Calculations on the surface reaction Al(CH3)3* + TiI4* → Al(CH3)3I* + TiI3* on the Al-terminated γ-TiAl(110) surface with rev-vdW-DF2 (remark: the saddle is only one stage's, and another may be higher; DFT didn't follow the whole path) yield a Ti-I bond length in the transition state (breaking bond) of 4.52 Å, a length of the forming Al-I bond in the transition state of 2.98 Å, an absolute value of the transition-state imaginary frequency, frozen slab of 15 cm⁻¹ and a net QTAIM charge on the adsorbate in the transition state of -1.43 e.
Calculations on the reaction TiI* → Ti* + I* on Si/Ti-terminated C54-TiSi2(131) (axes a < b < c) with rev-vdW-DF2 yield a Ti-I bond length in the transition state (breaking bond) of 3.93 Å, an absolute value of the transition-state imaginary frequency, frozen slab of 21 cm⁻¹, a net QTAIM charge on the adsorbate in the transition state of 0.40 e and a change in forward activation energy on including zero-point energy of 0.00 eV.
With rev-vdW-DF2, we obtain for the elementary step TiI4* + AlI2* → AlI3* + TiI3* on Al-terminated Al3Ti(110) (remark: close to its periodic image, so may depend on the cell's size; further bonds break past the saddle) a Ti-I bond length in the transition state (breaking bond) of 3.42 Å, a length of the forming I-Al bond in the transition state of 2.75 Å, an absolute value of the transition-state imaginary frequency, frozen slab of 13 cm⁻¹, a net QTAIM charge on the adsorbate in the transition state of -1.85 e and a change in forward activation energy on including zero-point energy of -0.01 eV.